Computed values

a-In-Ga-Zn-O (In:Ga:Zn = 2:3:1) containing an O_i defect (site that relaxes to a peroxide ion in charge state 0, with one O bonded to Ga at 1.90 Å and In at 2.16 Å and the second O to Ga at 1.94 Å and Zn at 2.18 Å, E_F = E_CBM, μ referenced to ½O₂) was studied in HSE06 (relaxed in HSE06) (remark: a learned potential made the glass; not checked against measurements, and a related check on crystals missed; one site in one model; includes a lasting rearrangement of the glass), where its formation energy (charge -1) equals -0.14 eV and its formation energy (charge -2) equals -1.87 eV.
adsorbed SiH₃ on tetragonal WSi₂(112) (Si termination, 12.9 O/nm² preadsorbed) (slab area 1.24 × 10⁻¹⁴ cm² per cell) was studied in r2SCAN+rVV10//rev-vdW-DF2 (remark: the same calculation in rev-vdW-DF2 missed its lab check on clean surfaces; the surface itself rearranges; may include a further rebuilding of the surface), where its formation energy (against SiH4(g) and H2(g)) equals -0.19 eV.
Al(CH₃)₂ClI on aluminum-terminated D0₂₃-structured ZrAl₃(110) was studied in RPBE//rev-vdW-DF2 (remark: the same calculation in rev-vdW-DF2 missed its lab check), where its formation energy (against Al(s), CH4(g), HCl(g), HI(g) and H2(g)) equals -1.65 eV.
the oxygen interstitial (O_i) in the vicinity of the SiO₂–4H-SiC(1-100) interface (a-SiO₂, 0.1 Å from interface 2, bonding 3 Si (charge +2) / 2 Si (charge -2), E_F = E_v of 4H-SiC, vs. the O₂ molecule) was studied in HSE06 (remark: one site in one model; its rebonding leaves an atom further out short of a bond; its depth differs with its charge; not checked against measurements), where its formation energy (charge -2) equals 4.91 eV.